DFT results

zincite (ZnO), Zn-site Si complexed with Zn-site Ag by HSE06 -> net spin moment (charge +2) 1 μB, net spin moment (charge +1) 0 μB